First-principles data

formula; symmetry; functional; volume [Å³/atom]
CoMnB2; #2; r2SCAN; 8.0
Os4FeMn3; #123; r2SCAN; 13.2